First-principles data

compound & case & theory & remark & ΔE‡ relative to the adsorbed reactants [eV] & barrier height relative to the separated reactants [eV] & activation energy of the reverse reaction starting from the adsorbed products [eV] & overall energy barrier (largest increase from any state to a subsequent one, including desorption) [eV] \\
\hline
amorphous SiO$_2$ carrying 2.1 O-bound trimethylsilyl groups and 2.1 OH on each square nanometer & etch step (*O)3Si(OH) + HF(g) + HF(g) → (*O)3SiF + HF(g) + H2O(g) (HF replacing OH, with a second HF as the proton's relay), at the Si that starts bonded to O at 1.60, O at 1.61, O at 1.62 and O at 1.65 Å, whose 1.62 Å bond breaks, 1.45 nm² cell & HSE06-D3(BJ)//r²SCAN+rVV10 with a ωB97M-V cluster correction & r2SCAN+rVV10 missed its lab check on barriers; one patch of a glass that a learned potential made; one site of one small amorphous model & 0.93 & -0.05 & 0.85 & 0.93 \\